PET-OMat-S (machine-learned potential) run on A15 AlNb3 in Pm-3n finished: polycrystalline P-wave velocity = 5.066 km/s, shear sound speed (polycrystalline) = 2.052 km/s, elastic Debye temperature θ_D = 265.4 K; vs expt.: longitudinal speed of sound 5.76 km/s (polycrystal, 300 K), Debye temperature 290 K
DFT-PBEsol run on Ni2RuTi2Si5 in I4mm, I4mm-ordered, unlike-pair fraction 69% finished: polycrystalline P-wave velocity = 6.344 km/s, shear sound speed (polycrystalline) = 2.852 km/s, elastic Debye temperature θ_D = 411.9 K